| crystal | functional | remark | result |
|---|---|---|---|
| V3Pd contact to Ge(100) | r²SCAN | - | interface energy 0.59 J/m² |
| Dy on ZnSe(001) | r2SCAN with HSE06 band edges | this method failed a lab check: a barrier's change between two contacts on one III–V crystal; this method failed a lab check: a barrier's change between two nitrides or other such compounds on Si or Ge; 4f levels left out | E_c − E_F at the interface 0.33 eV; E_F − E_v at the interface 1.96 eV |
| Zr0.9La0.1O1.67N0.19/GaN | r²SCAN | a learned potential made the glass | density of the insulating layer 5.375 g/cm3; ε_inf (insulator) 4.677 |
| MgO(100) on CoO(100) | r2SCAN+rVV10 with HSE06 band edges | - | valence band offset ΔE_v (positive if lower in CoO) -1.93 eV; conduction band offset ΔE_c (positive if lower in CoO) 1.15 eV |
| ZrOs2 contact to 4H-SiC(000-1) | r²SCAN | - | interface energy 1.05 J/m² |
| CuAlTe2(001) on GaSb(100), lattice match 2 | r2SCAN+rVV10 | not checked against measurements | valence band offset ΔE_v (positive if lower in GaSb) -0.09 eV; conduction band offset ΔE_c (positive if lower in GaSb) 1.18 eV |
| LaYO3(100) on RbMnF3(110) | r2SCAN+rVV10 with HSE06 band edges | - | valence band offset ΔE_v (positive if lower in RbMnF3) -0.25 eV; conduction band offset ΔE_c (positive if lower in RbMnF3) 0.62 eV |
| Fe3Ge contact to ZnO(10-10) | r2SCAN with HSE06 band edges | this method failed its lab check | E_c − E_F at the interface -0.12 eV; E_F − E_v at the interface 2.62 eV |